[r2SCAN+rVV10] Sb1 Si1 Te3 (10-17) surface [R-3], Te-terminated, with Te (out of SiTe), Si (out of SiTe), Sb, Te and Te beneath, from the bulk band edges: conduction band minimum below the vacuum level = 4.1 eV
[r2SCAN+rVV10] S2 Sb2 Se1 [Pnma]: nearest-neighbour Sb–S distance = 2.47 Å, nearest-neighbour Sb–Se distance = 2.58 Å
[r2SCAN+rVV10] ordered Cs₀.₄Li₀.₆I (31-1) surface [C2/m], Li-terminated, with Cs beneath: calculated E_gap at the surface = 4.55 eV
[hybrid DFT (HSE06)] zincite (zinc(II) oxide), complex of sulfur on the oxygen site and a zinc vacancy (remark: S_O–v_Zn(+4) can rearrange into a lower defect; S_O–v_Zn(+4) may not be converged; S_O–v_Zn can rearrange into a lower defect): (4+/1+) defect level above the top of the valence band = 0.97 eV, (4+/1+) defect level below the bottom of the conduction band = 1.56 eV